r2SCAN meta-GGA gives ordered In1.5Al0.5F3 (Fmmm) (remark: has imaginary modes) a most imaginary phonon frequency of -84 cm-1, a highest phonon frequency of 606 cm-1 and a highest longitudinal phonon frequency at gamma of 606 cm-1.

r²SCAN+rVV10 predicts that α-NaOH (Cmcm) (remark: has imaginary modes) has a most imaginary phonon frequency of -329 cm-1, a highest phonon frequency of 3793 cm-1 and a highest longitudinal phonon frequency at gamma of 3793 cm-1.

r2SCAN meta-GGA predicts that SrCaZrTiO6 (F-43m) (remark: has imaginary modes) has a most imaginary phonon frequency of -194 cm-1 and a highest phonon frequency of 875 cm-1.

r2SCAN meta-GGA gives CaCu2F6 (C2/m) (remark: has imaginary modes) a most imaginary phonon frequency of -64 cm-1, a highest phonon frequency of 577 cm-1 and a highest longitudinal phonon frequency at gamma of 577 cm-1.

r2SCAN meta-GGA gives LuBiO4 (P2/c) (remark: has imaginary modes) a most imaginary phonon frequency of -18 cm-1 and a highest phonon frequency of 658 cm-1.

r²SCAN+rVV10 gives SrBi5O9 (P1) (remark: has imaginary modes) a most imaginary phonon frequency of -68 cm-1, a highest phonon frequency of 669 cm-1 and a highest longitudinal phonon frequency at gamma of 663 cm-1.

r2SCAN meta-GGA gives cubic SrZrO3 (remark: has imaginary modes) a most imaginary phonon frequency of -178 cm-1, a highest phonon frequency of 858 cm-1 and a highest longitudinal phonon frequency at gamma of 766 cm-1.

r2SCAN meta-GGA gives Ba7Al13 (P-3m1) (remark: has imaginary modes) a most imaginary phonon frequency of -21 cm-1 and a highest phonon frequency of 311 cm-1.

r²SCAN+U predicts that BaNd2Mn2O7 (I4/mmm) (remark: has imaginary modes) has a most imaginary phonon frequency of -102 cm-1.

r2SCAN meta-GGA predicts that Ba2GdNbO6 (Fm-3m) (remark: has imaginary modes) has a most imaginary phonon frequency of -102 cm-1 and a highest phonon frequency of 808 cm-1.

r²SCAN+U predicts that SrIn2CrF8 (P-1) (remark: has imaginary modes) has a most imaginary phonon frequency of -12 cm-1, a highest phonon frequency of 565 cm-1 and a highest longitudinal phonon frequency at gamma of 565 cm-1.

r²SCAN+U predicts that quadruple perovskite LaMn7O12 (C2/m) (remark: has imaginary modes) has a most imaginary phonon frequency of -102 cm-1.

r2SCAN meta-GGA gives VO(AsO4) (Pnma) (remark: has imaginary modes) a most imaginary phonon frequency of -40 cm-1 and a highest phonon frequency of 1091 cm-1.

r²SCAN+rVV10 gives Au2SiS3 (Cmc21) (remark: has imaginary modes) a most imaginary phonon frequency of -22 cm-1, a highest phonon frequency of 559 cm-1 and a highest longitudinal phonon frequency at gamma of 559 cm-1.

r²SCAN+U predicts that FeTiWO6 (P42nm) (remark: has imaginary modes) has a most imaginary phonon frequency of -65 cm-1 and a highest phonon frequency of 879 cm-1.

r2SCAN meta-GGA gives Bi3TeO7 (C2221) (remark: has imaginary modes) a most imaginary phonon frequency of -643 cm-1.

r2SCAN meta-GGA predicts that Bi4Ti3O12 (Aea2) (remark: has imaginary modes) has a most imaginary phonon frequency of -54 cm-1 and a highest phonon frequency of 847 cm-1.

r²SCAN+U predicts that Ag3Ni2F7 (I4/mmm) (remark: has imaginary modes) has a most imaginary phonon frequency of -116 cm-1, a highest phonon frequency of 569 cm-1 and a highest longitudinal phonon frequency at gamma of 549 cm-1.

r²SCAN+rVV10 predicts that WTe2 (P-6m2) (remark: has imaginary modes) has a most imaginary phonon frequency of -7 cm-1 and a highest phonon frequency of 247 cm-1.

r2SCAN meta-GGA predicts that Ba2YO3F (P4/nmm) (remark: has imaginary modes) has a most imaginary phonon frequency of -91 cm-1, a highest phonon frequency of 683 cm-1 and a highest longitudinal phonon frequency at gamma of 617 cm-1.

r²SCAN+rVV10 predicts that C16H20NiO10 (P-1) (remark: has imaginary modes) has a most imaginary phonon frequency of -42 cm-1, a highest phonon frequency of 3583 cm-1 and a highest longitudinal phonon frequency at gamma of 3576 cm-1.

r²SCAN+U+rVV10 gives Hg3VSe2F6 (C2/m) (remark: has imaginary modes) a most imaginary phonon frequency of -124 cm-1, a highest phonon frequency of 616 cm-1 and a highest longitudinal phonon frequency at gamma of 616 cm-1.

r2SCAN meta-GGA gives CuHfF6 (C2/m) (remark: has imaginary modes) a most imaginary phonon frequency of -47 cm-1 and a highest phonon frequency of 674 cm-1.

r2SCAN meta-GGA gives Y2BiRuO8 (Cmmm) (remark: has imaginary modes) a most imaginary phonon frequency of -211 cm-1.

r2SCAN meta-GGA predicts that LiZr2(PO4)3 (R-3c) (remark: has imaginary modes) has a most imaginary phonon frequency of -112 cm-1, a highest phonon frequency of 1244 cm-1 and a highest longitudinal phonon frequency at gamma of 1244 cm-1.

r2SCAN meta-GGA predicts that Ba3F8 (Cm) (remark: has imaginary modes) has a most imaginary phonon frequency of -25 cm-1, a highest phonon frequency of 445 cm-1 and a highest longitudinal phonon frequency at gamma of 445 cm-1.

r2SCAN meta-GGA gives CaBi3O6 (R-3) (remark: has imaginary modes) a most imaginary phonon frequency of -106 cm-1.

r2SCAN meta-GGA predicts that Ba2Mn3Sb2O2 (I4/mmm) (remark: has imaginary modes) has a most imaginary phonon frequency of -179 cm-1.

r²SCAN+rVV10 predicts that PtOF2 (Pca21) (remark: has imaginary modes) has a most imaginary phonon frequency of -10 cm-1, a highest phonon frequency of 717 cm-1 and a highest longitudinal phonon frequency at gamma of 717 cm-1.

r²SCAN+U predicts that Cs3CeF6 (Fm-3m) (remark: has imaginary modes) has a most imaginary phonon frequency of -93 cm-1 and a highest phonon frequency of 472 cm-1.

r²SCAN+U predicts that Ag2MnF8 (C2/m) (remark: has imaginary modes) has a most imaginary phonon frequency of -70 cm-1, a highest phonon frequency of 671 cm-1 and a highest longitudinal phonon frequency at gamma of 671 cm-1.

r2SCAN meta-GGA predicts that Ba4InNb3O12 (Im-3m) (remark: has imaginary modes) has a most imaginary phonon frequency of -179 cm-1.